formula  space group  functional  result
Dy₂CF₂  No. 164  r2SCAN+rVV10  shear modulus μ 81 GPa; E-modulus 203 GPa
SrRuIn4  Pmma  r2SCAN  mean atomic volume 24.4 Å³/atom